First-principles data

trigonal CdO$_4$Zn$_3$ (P3m1, no. 156) by r2SCAN => mass per unit volume 6.02 g/cm^3, formation energy ΔE$_{cp}$ relative to the most competing phases 55 meV atom⁻¹, E$_{coh}$ 3.57 eV/atom